At the revTPSS level, the (11$\bar{2}$0) surface of rhombohedral Ba$_{2}$AuO$_{2}$I [R$\bar{3}$m, No. 166] (8.7 Å thick film) (remark: doubtful: it includes the strain energy of another functional's geometry) shows a surface formation energy of 0.38 J m⁻².
According to r2SCAN meta-GGA, the (001) surface of tetragonal CaLa$_{4}$N$_{4}$ [I4/m, No. 87] (7.9 Å thick film) has a surface formation energy of 0.65 J m⁻².
According to BEEF-vdW, the (110) surface of tetragonal Pt$_{8}$Pd [I4/mmm, No. 139] (5.9 Å thick film) (remark: doubtful: it includes the strain energy of another functional's geometry) has a surface formation energy of 1.81 J m⁻².
According to EAM (force field), the (100) surface of orthorhombic Ni$_{3}$CuAl$_{2}$ [Cmmm, No. 65] (5.2 Å thick film) has a surface formation energy of 1.45 J m⁻².
According to DFT-LDA, the (010) surface of monoclinic Al$_{2}$Ge$_{2}$O$_{7}$ [P2$_{1}$/c, No. 14] (4.8 Å thick film) (remark: doubtful: it includes the strain energy of another functional's geometry) has a surface formation energy of 0.84 J m⁻².
According to HSE06 hybrid DFT, the (001) surface of orthorhombic MgY$_{6}$Ru$_{5}$ [Immm, No. 71] (7.2 Å thick film) (remark: doubtful: it includes the strain energy of another functional's geometry) has a surface formation energy of 1.75 J m⁻².
According to rev-vdW-DF2, the (101) surface of tetragonal TiTa$_{2}$Ru$_{5}$Al$_{2}$ [P4/mmm, No. 123] (12.1 Å thick film) (remark: doubtful: it includes the strain energy of another functional's geometry) has a surface formation energy of 3.18 J m⁻².
At the HSE06 hybrid DFT level, the (11-20) surface of FrScSe2 [P63/mmc] (10.0 Å film) shows a surface formation energy of 0.32 J m⁻².
According to r2SCAN meta-GGA, the (001) surface of orthorhombic In$_{4}$GaTe$_{5}$ [Immm, No. 71] (10.8 Å thick film) has a surface formation energy of 0.33 J m⁻².
At the r2SCAN meta-GGA level, the (10$\bar{1}$0) surface of hexagonal Zr$_{3}$PtNi$_{2}$Zn$_{3}$ [P$\bar{6}$2m, No. 189] (6.0 Å thick film) shows a surface formation energy of 2.21 J m⁻².
According to DFT (PBEsol), the (110) surface of tetragonal CoPt$_{2}$Ni [P4/mmm, No. 123] (7.5 Å thick film) has a surface formation energy of 2.49 J m⁻².
At the WC level, the (0001) surface of hexagonal elemental manganese [P6$_{3}$/mmc, No. 194] (4.0 Å thick film) (remark: doubtful: it includes the strain energy of another functional's geometry) shows a surface formation energy of 2.95 J m⁻².